Simulation summary

compound, symmetry, case, theory, remark, result
Ti2Al3Co3, R-3m, -, GGA-PBEsol, "doubtful: the average over energy may be far from the value at the Fermi level itself, and can even change the other way", D(E) averaged from about 0.4 eV below to about 0.4 eV above EF 0.754 states/eV per atom
CaBiF6, P3, -, GGA-PBEsol, "doubtful: the average over energy may be far from the value at the Fermi level itself, and can even change the other way", D(E) averaged from about 0.4 eV below to about 0.4 eV above EF 0.223 states/eV per atom
Sc8Se3, R-3m, -, r2SCAN+rVV10, -, D(E) averaged from about 0.4 eV below to about 0.4 eV above EF 1.052 states/eV per atom
MoWN2, P-6m2, at 20 GPa, r2SCAN-L, -, D(E) averaged from about 0.4 eV below to about 0.4 eV above EF 0.536 states/eV per atom
IrIn2BiO8, Cmmm, -0.8% biaxial strain in the (001) plane, BEEF-vdW, -, D(E) averaged from about 0.4 eV below to about 0.4 eV above EF 0.205 states/eV per atom; spin polarisation of the electronic states near the Fermi level 21.38 %; maximum local spin moment 1.001 Bohr magnetons
TaAg6Al5, Cmmm, on the lattice of TaRu6Al5, r²SCAN, -, D(E) averaged from about 0.4 eV below to about 0.4 eV above EF 0.368 states/eV per atom
pyrite IrO2, -, at 5 GPa, GGA-PBEsol, -, D(E) averaged from about 0.4 eV below to about 0.4 eV above EF 0.603 states/eV per atom
ReWS3Se, P3m1, -, GGA-PBEsol, -, D(E) averaged from about 0.4 eV below to about 0.4 eV above EF 0.498 states/eV per atom; spin polarisation of the electronic states near the Fermi level 8.49 %; maximum local spin moment 0.249 Bohr magnetons
FeCoPd4Ni10, C2/m, +1% uniaxial strain along [010], optB86b-vdW, -, D(E) averaged from about 0.4 eV below to about 0.4 eV above EF 1.306 states/eV per atom; spin polarisation of the electronic states near the Fermi level -50.64 %; maximum local spin moment 2.686 Bohr magnetons
ZrW2MoSe3S5, Pm, -, GAM, -, D(E) averaged from about 0.4 eV below to about 0.4 eV above EF 0.299 states/eV per atom
SrLaAg2Si2, Pmma, -, r²SCAN, -, D(E) averaged from about 0.4 eV below to about 0.4 eV above EF 0.474 states/eV per atom
GaSb, Pa-3, -0.8% biaxial strain in the (111) plane, r²SCAN, -, D(E) averaged from about 0.4 eV below to about 0.4 eV above EF 0.137 states/eV per atom; strain energy 1.343 meV atom⁻¹; avg. in-plane stress (+ = tension) -0.937 GPa